binary-encounter-Bethe (BEB) theory on G0W0 levels//ωB97X-D3(BJ) run on gaseous FNO, name: nitrosyl fluoride (remark: this method missed its lab check) finished: total electron ionization (EI) cross-section maximum = 4.17 Å²
binary-encounter-Bethe (BEB) theory on G0W0 levels//ωB97X-D3(BJ) run on gaseous WOCl2, name: dichlorooxotungsten (remark: not checked against measurements; a ground state's spin is unsure) finished: total electron ionization (EI) cross-section maximum = 12.9 Å², electron energy E_max at peak ionization cross section = 74 eV
binary-encounter-Bethe (BEB) theory on G0W0 levels//ωB97X-D3(BJ) run on gaseous InHF2, name: difluorohydridoindium (remark: this method missed its lab check) finished: total electron ionization (EI) cross-section maximum = 6.85 Å²
binary-encounter-Bethe (BEB) theory on Hartree-Fock orbitals with an ωB97M-V threshold run on gaseous SnH3Ph, name: trihydrido(phenyl)tin (remark: this method missed its lab check) finished: total electron ionization (EI) cross-section maximum = 17.4 Å²